Calculations on the (001) surface of LaPd4Sn2 (space group P42/mnm) (10.6 Å film) with rev-vdW-DF2 yield a work function Φ of 4.15 eV. Calculations on the (10-10) surface of Sc3Ru2IrAl3 (space group P-62m) (17.6 Å film) with DFT (LDA) yield a work function Φ of 3.64 eV. Calculations on a Ni3PdSc4(10-10) slab (space group R-3m) (thickness t = 5.2 Å) with DFT-PBEsol yield a work function Φ of 3.36 eV. With DFT-PBEsol, we obtain for the (100) surface of V3W2Mo3 (space group Immm) (7.7 Å film) a work function Φ of 4.11 eV. Calculations on the (11-20) surface of Y2CuAs2 (space group P63/mmc) (8.1 Å film) with DFT-r2SCAN yield a work function Φ of 3.66 eV. Calculations on a NiPtCoFe(100) slab (space group I-4m2) (thickness t = 5.5 Å) with DFT-PBEsol yield a work function Φ of 4.92 eV. Calculations on a PdMoHf2(110) slab (space group P4/mmm) (thickness t = 7.0 Å) with DFT-HSE06 yield a work function Φ of 4.15 eV. With DFT (LDA), we obtain for a film with its surfaces parallel to the (100) planes of IrO2 (approximately 9 Å thick, with S on the outermost O sites) a work function Φ of 5.60 eV.